Simulation summary

formula, case, theory, calculated smallest direct gap [eV]
magnesium aluminium oxide spinel, -2.4% biaxial (111) strain at constant perpendicular cell length, SCAN0, 8.860